Compound, System, Theory, Mean length of its Ge-Ge bonds to the surface (before the kick) [Å], Mean Ge-H bond length within the group (before the kick) [Å], Total Bader charge of the group (before the kick) [e]
slab of Si0.5Ge0.5(100)-(2×1) with each dimer atom capped by a single H and HCl subsequently added at an areal density of 3.3 nm⁻², "recoil ejection of GeH2 from the surface, surface-normal impulse toward the vacuum on all of GeH2, linked to the slab by 2 Ge–Ge bonds, its Ge located 3.37 Å below the uppermost atom, 1.22 nm² cell at 0 K", r²SCAN, 2.41, 1.54, 0.02